| Crystal | Method | Maximum site-projected spin moment [μ_B] |
|---|---|---|
| rutile VO2 | HSEsol | 0.894 |